Simulation summary

B2GP-PLYP-D3(BJ)//ωB97X-D3(BJ) gives the reaction SiOClBr(g) + e⁻ → SiOBr⁻(g) + Cl(g) (remark: not checked against measurements) an Eth (thermochemical, 0 K) of 0.99 eV. RPBE//rev-vdW-DF2 predicts that CH3C/TaSi2(10-12) adlayer system with Si termination (1.53 nm² surface supercell) (remark: not checked against measurements; the surface itself rearranges) has an integral formation energy per adsorbate at 7.9 nm⁻², CH4(g)/H2(g) references of 2.77 eV, an integral formation energy per adsorbate at 8.5 nm⁻², CH4(g)/H2(g) references of 2.87 eV, an integral formation energy per adsorbate at 9.8 nm⁻², CH4(g)/H2(g) references of 3.13 eV and an integral formation energy per adsorbate at 10.5 nm⁻², CH4(g)/H2(g) references of 3.29 eV. r2SCAN gives an O_i center in cubic PdAl [P213] (remark: not checked against measurements) a formation energy relative to the most stable O site in the extreme Pd-rich limit, where a native defect has zero formation energy of 0.00 eV, a formation energy relative to the most stable O site in the extreme Al-rich limit, where a native defect has zero formation energy of 0.91 eV and a ΔEf relative to the most stable O site (midpoint chemical potentials) of 0.11 eV. PBEsol gives Cl substituting for Si at the Σ9 (221)[1-10] symmetric tilt grain boundary in fluorite CoSi2 (solute coverage 0.79 atoms/nm²) (remark: not checked against measurements) a segregation energy from the same sort of site in bulk CoSi2 (negative if bound) at the most stable site of -0.92 eV. B3LYP-D4/C-PCM with no outer waters gives [Ru(C2H8N2)(H2O)4]²⁺(aq) (octahedral, singlet, ligand bound by 2 amine N; ligand, in any protonation state: ethylenediamine) a bond distance between the ruthenium centre and the ligand's amine N atom of 2.099 Å, a length of the shortest Ru–OH₂ bond of 2.147 Å and a longest Ru–O(aqua) distance of 2.195 Å. r2SCAN predicts that regular network O atom close to the interface of amorphous HfO2 on amorphous In3GaZn2O8 (0.5 Å into the amorphous In3GaZn2O8 from interface 1, total charge +1, reaction: O-H → H on another O, sought towards the channel's middle) (remark: one path at one site in one model; the reactants have a lower arrangement; not checked against measurements) has an activation energy of the forward reaction of 0.15 eV and an EFS − EIS of -0.46 eV. RPBE//rev-vdW-DF2 predicts that the reaction Ru(EtCp)(dmpd)* → Ru(CH3C(CH)CHC(CH2)CH3)(EtCp)* + H* on Ru(0001) precovered with 7.5 NH per nm² (1.59 nm² cell, dmpd: 2,4-dimethylpentadienyl) (remark: it binds differently on the clean surface) has a change in apparent activation energy relative to the clean surface, both measured from the gas phase of 0.59 eV. HSE06 gives the Au_Si-C_Si complex in silicon (charge -1, spin 1, about C3v symmetry, nucleus: Si with 4 Si at 2.36 to 2.37 Å, 5.97 Å from the atom with the most spin, mean of 6 alike) (remark: the isotropic part lacks core polarization) an eigenvalue of A(²⁹Si) closest to zero of -12.1 MHz, a ²⁹Si hyperfine parameter A2 (principal values ordered by magnitude) of -12.4 MHz and a ²⁹Si principal hyperfine coupling constant of largest magnitude of -18.8 MHz. r2SCAN with a full core hole predicts that an O atom (neighbours Zn at 1.93 Å (which has 4 O), Zn at 1.98 Å (4 O), Zn at 2.05 Å (5 O), In at 2.09 Å (6 O)) in amorphous In-Zn mixed oxide with a molar In-to-Zn ratio of 1:3 (defect-free quenched configuration #1, spectral broadening 1 eV, measured ZnO peak used as the energy calibration standard) (remark: such values missed their lab check; a learned potential made the glass) has an O K-edge absorption onset at a cross section of 0.25 Mb of 531.87 eV, an intensity-weighted mean energy of the O K-edge absorption (528–548 eV) of 538.73 eV, an oxygen K-edge absorption peak energy (1st of 3 peaks) of 533.9 eV, a position of the 2nd of 3 oxygen K-edge absorption peaks of 537.1 eV and an E_peak (O K-edge absorption, peak 3 of 3) of 545.4 eV. LDA on r2SCAN+rVV10 geometries gives a 180° domain wall on the (010) plane of Pca2_1 ZrO2 (with the tetragonal pattern reversed and the polar layers shifted by half a cell, strained across the polar axis by 0% along a and +3% along b) (remark: not checked against measurements; the cell's two walls differ) a domain wall energy per unit area of 270.5 mJ/m² and an areal energy barrier for the whole domain wall to move by one step, oxygen not leaving its cation tetrahedron of 291.6 mJ/m². r2SCAN+SOC gives tetragonal Mo3B2 [P4/mbm] (remark: not checked against measurements) a ħ²ω_p² (Drude, E ∥ a) of 36.2 eV² and a square of the intraband plasma energy along the c axis of 25.8 eV². r2SCAN+rVV10 gives the reaction MoCl5 → MoCl4* + Cl* at a full inhibitor layer of butanethiol (bound by BuSH → C4H9* + S* + ½ H2; 2.7 per nm²) on pristine W(110) (1.48 nm² surface unit cell) (remark: not checked against measurements; the inhibitors move aside, over an unknown barrier) a transition-state energy relative to the separated reactants of -4.16 eV, a transition-state energy relative to the adsorbed state of 0.38 eV, a transition-state energy difference between the inhibited and uninhibited surfaces (inhibited − uninhibited, each at its best site) of 2.60 eV and an energy change of reaction from isolated reactants to adsorbed products of -4.58 eV. B2GP-PLYP-D3(BJ)//ωB97X-D3(BJ) predicts that gaseous GeCl2(NMe2) (name: dichloro(dimethylamido)germanium) (remark: not checked against measurements) has a vertical ionization potential of 8.38 eV, a first adiabatic ionization energy of 7.30 eV, an EA (vertical) of 2.07 eV, an electron affinity E(optimized neutral) − E(optimized anion) of 2.99 eV and a VDE (anion) of 3.95 eV. ωB97M-V//ωB97X-D3(BJ) gives the gas-phase dissociation SnMe3(NEt2) → SnMe3 + NEt2 (remark: not checked against measurements) a BDE at 0 K of 2.70 eV. LAK gives tetragonal Li2Ca2Ta3O10 [I4/mmm] (relaxed using the r2SCAN functional) a ballistic conductance per unit area across the (001) plane of 0.0127 ×10¹⁵ S/m², a ballistic conductance per unit area across the (100) plane of 0.217 ×10¹⁵ S/m², a ballistic conductance per unit area across the (110) plane of 0.214 ×10¹⁵ S/m², a ballistic conductance per unit area across the (101) plane of 0.214 ×10¹⁵ S/m² and a ballistic conductance per unit area across the (111) plane of 0.213 ×10¹⁵ S/m². PBEsol ΔSCF on r2SCAN+rVV10 geometries gives a surface O atom (bonded to 3 Ir; 3.2 Å below the surface's top heavy atom; one of 6 alike) of bare IrO2(110) (remark: its lab check passed, but had no case like this; the thin slab distorts) an O 1s binding energy (referenced to the Fermi level, calibrated to one measured line) of 531.01 eV and an O 1s chemical shift referenced to the substrate's own O 1s line of 0.42 eV.